Computed values

Mo2C (space group Pbcn, #60), (010) facet, 12.1-Å-thick slab / PBE / surface energy: 3.0 J/m^2
ScBi2AlO6 (space group R3), Cd substituting for Bi (site 1 of 2), 25% Cd / PBEsol / maximum spin magnetic moment on a single atom: 0.181 μB
L12 Co3Pt / PBEsol / net spin moment: 1.4 Bohr magnetons per atom
Si3GeSn2 (space group Imm2), (100) surface, 8.2 Å film, hydrogen-capped / HSE06@PBE / ionisation energy: 4.8 eV
Ga3N2P (space group P3m1, #156), neutral vacancy on the N sublattice (site 1 of 4), calculated in a cell of 36 atoms / PBEsol / mean density of states in a window of roughly ±0.4 eV centred on E_F: 0.143 states/eV per atom
beta-Ga2O3 (space group C2/m), (001) surface, 22.6 Å film / HSE06@PBE / ionisation energy: 8.1 eV
Mn3Fe2RuAs3 (space group Amm2, #38) / SevenNet-l3i5 (machine-learned potential) / volume per atom: 14 Å³/atom
cubic BaSnO3 (space group Pm-3m, #221), neutral vacancy on the Ba sublattice, calculated in a cell of 35 atoms / PBEsol / total spin moment per cell: 1.96 μB / maximum spin magnetic moment on a single atom: 0.092 μB
BiBr3 (space group C2/m, #12), two-dimensional crystal, 2-layer-thick film / PBE+D3(BJ) / ionisation energy: 7.1 eV
SiO2 (space group P1, #1), neutral vacancy on the O sublattice (site 1 of 8), Si-rich environment, 24 atoms per supercell / PBEsol / defect formation enthalpy ΔH_f: 1.3 eV
Al2SbAs (space group P-4m2) / MACE-MPA-0 (machine-learned potential) / isotropic shear modulus μ (Hill approximation): 28.29 GPa / E_VRH: 73.39 GPa / alloy formation enthalpy from the F-43m parent compounds AlSb and AlAs: 35.15 meV per atom
Ge3Si2C (space group P3m1), neutral O interstitial, 24-atom cell / r²SCAN / maximum host-atom displacement: 0.432 Å